DFT results

## In5As4Sb [R3m], -0.75% uniaxial strain along [11-20]
PET-MAD-S 1.6 (machine-learned potential) results
energy relative to the unstrained cell: 0.338 meV/atom
uniaxial stress, positive in tension: -0.479 GPa

## GaLi2 [Cmcm, orthorhombic], under uniaxial strain of +2% in the [010] direction
PET-MAD-S 1.6 (machine-learned potential) results
energy relative to the unstrained cell: 0.677 meV/atom
uniaxial stress, positive in tension: 0.667 GPa

## L12 Pd3V, +2.4% (111) biaxial strain, out-of-plane dimension fixed
SevenNet-0 (machine-learned potential) results
remark: not the ground state
energy relative to the unstrained cell: 18.48 meV/atom
mean in-plane stress, positive in tension: 7.835 GPa

## AlCdSbSe [R3m, rhombohedral], ε_biax = -1.2% in the (0001) plane
DFT-LDA results
energy relative to the unstrained cell: 2.761 meV/atom
mean in-plane stress, positive in tension: -1.340 GPa

## Ga2AgLiTe4 [I-4, tetragonal], +3.6% strain along [110], no Poisson relaxation
vdW-DF3-opt1 results
energy relative to the unstrained cell: 6.412 meV/atom
uniaxial stress, positive in tension: 1.992 GPa

## 2H-ZnS, under uniaxial strain of -1.5% in the [1-100] direction
WC results
energy relative to the unstrained cell: 1.336 meV/atom
uniaxial stress, positive in tension: -1.399 GPa

## chalcopyrite SnZnN2, +2% strain along [001], no Poisson relaxation
r²SCAN results
energy relative to the unstrained cell: 3.441 meV/atom
uniaxial stress, positive in tension: 4.240 GPa

## TiSi3C4 [Pmm2, orthorhombic], ε_biax = +0.5% in the (001) plane
r2SCAN+D3(BJ)-ATM results
energy relative to the unstrained cell: 0.599 meV/atom
mean in-plane stress, positive in tension: 1.751 GPa

## Zn2SiO4-III [Pnma, orthorhombic], shear strain of +1.5% between the [001] and [010] directions
GGA-PBEsol results
energy relative to the unstrained cell: 0.356 meV/atom
shear stress: 0.606 GPa

## L12 CuAu3, shear strain of +2.4% between the [110] and [001] directions
MS2 results
energy relative to the unstrained cell: 0.539 meV/atom
shear stress: 0.895 GPa

## VAg2PO6 [C2/m, monoclinic], ε_biax = -1% in the (010) plane
r²SCAN results
energy relative to the unstrained cell: 1.031 meV/atom
mean in-plane stress, positive in tension: -1.378 GPa

## InK2CsCl6 [R3, rhombohedral], ε_biax = -2% in the (0001) plane
r²SCAN results
energy relative to the unstrained cell: 2.050 meV/atom
mean in-plane stress, positive in tension: -0.472 GPa

## rock-salt BaTe [Fm-3m, cubic], +1.5% (001) biaxial strain, out-of-plane dimension fixed
GGA-PBEsol results
energy relative to the unstrained cell: 4.331 meV/atom
mean in-plane stress, positive in tension: 1.182 GPa

## Be3CdS3Se [Pmm2, orthorhombic], under uniaxial strain of -3% in the [100] direction
GGA-PBEsol results
energy relative to the unstrained cell: 6.225 meV/atom
uniaxial stress, positive in tension: -3.843 GPa

## Li5HF4 [R-3m, rhombohedral], +3% (0001) biaxial strain, out-of-plane dimension fixed
r²SCAN results
energy relative to the unstrained cell: 7.391 meV/atom
mean in-plane stress, positive in tension: 4.633 GPa

## Pt8NiPd [P4/m], +1.6% biaxial strain in the (001) plane
CHGNet 0.3.0 (machine-learned potential) results
energy relative to the unstrained cell: 2.288 meV/atom
mean in-plane stress, positive in tension: 1.470 GPa

## wurtzite CdSe, shear strain of +2.25% between the [1-100] and [0001] directions
PET-MAD-S 1.6 (machine-learned potential) results
energy relative to the unstrained cell: 0.638 meV/atom
shear stress: 0.286 GPa

## tungstenite (WS2) [P63/mmc, hexagonal], shear strain of +4.5% between the [0001] and [1-100] directions
GFN1-xTB (tight binding) results
remark: doubtful: it relaxed to a cell whose proportions differ from the given one's by over 8%
energy relative to the unstrained cell: 1.211 meV/atom
shear stress: 0.447 GPa

## 3R-GaSe, +2% strain along [1-100], no Poisson relaxation
DFT-LDA results
energy relative to the unstrained cell: 2.712 meV/atom
uniaxial stress, positive in tension: 1.980 GPa

## AlAgS2 [P3m1, trigonal], ε_biax = -0.75% in the (11-20) plane
DFT-LDA results
energy relative to the unstrained cell: 1.211 meV/atom
mean in-plane stress, positive in tension: -1.472 GPa

## Al6Si5 [R-3c, rhombohedral], ε_biax = -0.8% in the (0001) plane
r2SCAN+D3(BJ)-ATM results
energy relative to the unstrained cell: 1.330 meV/atom
mean in-plane stress, positive in tension: -1.413 GPa

## Pt2Cu5Ni [I4/mmm], +1% biaxial strain in the (100) plane
GGA-PBEsol results
energy relative to the unstrained cell: 2.423 meV/atom
mean in-plane stress, positive in tension: 3.187 GPa

## ordered CuAlSe0.5S0.5Te [C2, monoclinic], under uniaxial strain of +1.5% in the [010] direction
SevenNet-0+D3(BJ) (machine-learned potential) results
energy relative to the unstrained cell: 0.583 meV/atom
uniaxial stress, positive in tension: 0.554 GPa

## Ge3C [R3m, rhombohedral], under uniaxial strain of -0.75% in the [11-20] direction
PET-OMat-S (machine-learned potential) results
energy relative to the unstrained cell: 0.318 meV/atom
uniaxial stress, positive in tension: -0.785 GPa